O6 Pb1 Ru2 Sr1 [Fm-3m, #225], at 1.5 GPa; GGA-PBEsol; lattice parameter a 7.828 angstrom; theoretical density 8.209 g/cc; mean nearest-neighbour distance 2.119 angstrom; distance from lead to the closest atom in its first coordination shell 2.768 angstrom; longest Pb–X distance (X = first-shell neighbor) 2.768 angstrom; ΔV/V_0 -0.756 %
Ge1 Mg1 O3 [R32, #155], -1.2% biaxial strain in the (0001) plane; GGA-PBEsol; lattice parameter a 4.952 angstrom; c lattice constant 13.46 angstrom; theoretical density 5.052 g/cc; mean nearest-neighbour distance 1.924 angstrom; distance from magnesium to the closest atom in its first coordination shell 1.963 angstrom; longest Mg–X distance (X = first-shell neighbor) 2.156 angstrom; vs lab value: unstrained Ge1 Mg1 O3 (ilmenite, R-3): density = 4.97 g/cm³